DFT results

With r2SCAN+rVV10//rev-vdW-DF2, we obtain for solid C2H10BN (SMILES [BH3-][NH+](C)C) (molecular crystal, space group P21/c, 4 formula units per primitive cell) (remark: the same calculation in rev-vdW-DF2 missed its lab check on differences between like compounds; melting and decomposition are ignored) a log10 VP (Pa, 25 °C) of 0.6, a log10 VP (Pa, 75 °C) of 2.5, a log10 VP (Pa, 125 °C) of 3.9 and a T_sub at a vapor pressure of 1 Torr of 338 K. Calculations on solid Sb4O6 (SMILES [O]1[Sb]2[O][Sb]3[O][Sb]1[O][Sb]([O]2)[O]3) (molecular crystal, space group Fd-3m, 2 formula units per primitive cell) with rev-vdW-DF2 (remark: this method missed its lab check on differences between like compounds; melting and decomposition are ignored; this functional's sublimation energies depend on the pseudopotentials) yield a log10 VP (Pa, 25 °C) of -21.8, a log10 VP (Pa, 550 °C) of 1.6, a log10 VP (Pa, 600 °C) of 2.3, a log10 VP (Pa, 650 °C) of 2.9 and a T_sub at a vapor pressure of 1 Torr of 862 K. With PBE0-D4//rev-vdW-DF2, we obtain for solid Ga(py)I3 (molecular crystal, space group P-1, 2 formula units per primitive cell) (remark: the same calculation in rev-vdW-DF2 missed its lab check on differences between like compounds; melting and decomposition are ignored; this method overstates metal-organics' vapor pressures, on average over tenfold; a very soft mode may overstate the entropy and pressure) a log10 VP (Pa, 25 °C) of -6.8, a log10 VP (Pa, 125 °C) of -1.1, a log10 VP (Pa, 175 °C) of 0.7, a log10 VP (Pa, 225 °C) of 2.2 and a T_sub at a vapor pressure of 1 Torr of 496 K. Calculations on the WF6 crystal (molecular crystal, space group Pnma, 4 formula units per primitive cell) with r2SCAN-D4//rev-vdW-DF2 (remark: the same calculation in rev-vdW-DF2 missed its lab check on differences between like compounds; melting and decomposition are ignored; the volume may be wrong, to judge by measurements) yield a log10 VP (Pa, -150 °C) of -3.9, a log10 VP (Pa, -100 °C) of 1.1, a log10 VP (Pa, -50 °C) of 3.8, a log10 VP (Pa, 25 °C) of 6.2 and a T_sub at a vapor pressure of 1 Torr of 189 K.